Calculated properties

At the DFT (r2SCAN) level, Sr2BiScO6 (Fm-3m) shows an optical dielectric constant calculated with r2SCAN of 4.23.
At the DFT (r2SCAN) level, Ba2TaO3N (Immm) shows an optical dielectric constant calculated with r2SCAN of 5.59.
According to DFT (r2SCAN), Yb3Hf2O7 (Cmc21) has an optical dielectric constant calculated with r2SCAN of 7.15.
At the DFT (r2SCAN) level, Cs2HgZnF6 (R-3m) shows an optical dielectric constant calculated with r2SCAN of 2.82.
At the DFT (r2SCAN) level, LiAlF4 (P21/c) shows an optical dielectric constant calculated with r2SCAN of 1.95.
According to DFT (r2SCAN), TlPt2O3 (R-3m) has an optical dielectric constant calculated with r2SCAN of 9.00.
At the DFT (r2SCAN) level, ScBr3 (R-3) shows an optical dielectric constant calculated with r2SCAN of 3.88.
According to DFT (r2SCAN), Sr2LuNbO6 (P21/c) has an optical dielectric constant calculated with r2SCAN of 4.33.
At the DFT (r2SCAN) level, NaH2BCO5 (P-1) shows an optical dielectric constant calculated with r2SCAN of 2.38.
At the DFT (r2SCAN) level, SrZnAsF (P4/nmm) shows an optical dielectric constant calculated with r2SCAN of 6.84.
At the DFT (r2SCAN) level, Li2BaGeSe4 (I-42m) shows an optical dielectric constant calculated with r2SCAN of 5.26.
At the DFT (r2SCAN) level, RbSrCaCl5 (Ima2) shows an optical dielectric constant calculated with r2SCAN of 2.82.
At the DFT (r2SCAN) level, RbAgC2 (P-6m2) shows an optical dielectric constant calculated with r2SCAN of 2.67.
At the DFT (r2SCAN) level, NaBC (P63/mmc) shows an optical dielectric constant calculated with r2SCAN of 7.79.
At the DFT (r2SCAN) level, ThTiO4 (I41/a) shows an optical dielectric constant calculated with r2SCAN of 4.79.
According to DFT (r2SCAN), GeS2 (P42/nmc) has an optical dielectric constant calculated with r2SCAN of 5.28.